Simulation summary

| Crystal | Symmetry | Method | Enthalpy of mixing ΔH_mix from the P-3m1 end members Sn2SeS3 and Hf2SeS3 [meV per atom] |
|---|---|---|---|
| Hf3SnSe2S6 | C2/m | r²SCAN+D3(BJ) | 41.24 |